DFT results

Tl2SbF7 [P-1] | r2SCAN | total magnetic moment per atom: 0.00 μ_B/atom
ZrSn3O8 [Pmn21] | r2SCAN | compression modulus: 208 GPa
RuPd7 [P63/mmc] | r2SCAN | ρ: 11.70 g/cm³ | cohesive energy Ec: 4.29 eV per atom | electronic density of states at the Fermi level N(EF): 1.009 per eV per atom
HoMoO4Cl [C2/m], (001) facet | r2SCAN (remark: 4f levels left out) | ionization potential (IP): 8.57 eV
PdTi2AsTe2 [R-3m] | r2SCAN | compression modulus: 99 GPa
Y2Hf2O7 pyrochlore, O vacancy defect | r2SCAN, against HSE06's band edges | depth of the V_O donor level below the conduction band edge: 1.14 eV | ionization energy of the deepest defect level, measured from the nearer band edge: 1.30 eV
ScZr3C3 [P2/m] | r2SCAN+rVV10 | atomic volume: 14.9 Å³ per atom
NiRh3 [Cmcm], (001) facet | RPBE | RPBE-calculated nitrogen adsorption energy ΔE_N*: -0.42 eV | RPBE-calculated oxygen adsorption energy ΔE_O*: 0.42 eV | ΔE_N* − ΔE_O* (RPBE): -0.83 eV
Bi3FeO7 [P21] | r2SCAN+U+rVV10 | compression modulus: 112 GPa
LaY2CoNiZnSi5S [Pmmn] | r2SCAN | shear modulus: 62 GPa | Young modulus: 157 GPa
CoGa3 [P42/mnm] | r2SCAN+rVV10 | calculated energy band gap: 0.00 eV [measured: band gap 0 eV (tetragonal, a metal, no gap)]
Pt10Zn6B [Imm2], no spin | r2SCAN | ρ: 16.07 g/cm³ | cohesive energy Ec: 4.72 eV per atom | electronic density of states at the Fermi level N(EF): 0.225 per eV per atom
double perovskite Ba2MnMoO6 [Fm-3m] | r2SCAN+U | heat of formation: -2.66 eV per atom
Zn5Ga3Al2As5S5 [Pmm2], (010) facet, another cut | r2SCAN | surface energy γ: 0.64 J/m²
YZr2O5Cl [P21/c] | HSE06 | calculated energy band gap: 5.20 eV
CuMg4O5 [I4/m] | r2SCAN+rVV10 | maximum local moment m_max: 0.60 μ_B | Js: 0.00 T